{"compound": "Rh(111)-supported Ta2 cluster", "system": "lowest form found, unreacted with the surface", "method": "PBEsol", "remark": "the same calculation in r2SCAN+rVV10 missed its lab check", "binding energy per atom against isolated adatoms (positive if bound) [eV]": -0.21, "energy to detach one atom as an isolated adatom [eV]": -0.43, "energy per atom relative to the bulk metal [eV]": 0.44, "binding energy per atom against free atoms (positive if bound) [eV]": 8.49}